DFT results

We ran r2SCAN on the (10-10) facet of RhGe4 (P3_121, No. 152) (14.3 Å slab) and found that its work function is 4.52 eV.